Crystal, Symmetry, Case, Method, Remark, Result
Sc₈Ta, I4/mmm, -, PET-MAD-S 1.6 (machine-learned potential), -, volume 24.0 Å³/atom
Cs₂TcBr₄I₂, I4/mmm, "neutral vacant cesium site (Va_Cs), 36-atom cell", DFT-PBEsol, "doubtful: a missing or small moment may come from starting with too little spin, or none", density of states within about 0.4 eV of the Fermi level 0.783 states/eV per atom
Mg8Au3Sn2, Cmmm, -, MACE-MPA-0 (machine-learned potential), without LO-TO splitting, highest zone-center phonon 241 cm-1
Fe₂PtNi₂, P4mm, -, DFT-PBEsol, doubtful, formation energy -0.03 eV/atom